Calculated properties

Formula, System, Method, Remark, "Defect formation energy, q = 0 [eV]", "Defect formation energy, q = -2 [eV]"
a-In-Ga-Zn-O (In:Ga:Zn = 3:2:1) containing an O_i defect, "at a site where it rests at charge 0 as a peroxide ion, with O bonded to In at 2.28 Å, In at 2.43 Å, In at 2.49 Å, and O bonded to In at 2.14 Å, In at 2.20 Å, In at 2.43 Å, Fermi level at the conduction band minimum, against ½O2", HISS, "a learned potential made the glass; not checked against measurements, and a related check on crystals missed; one site in one model", 1.28, -2.51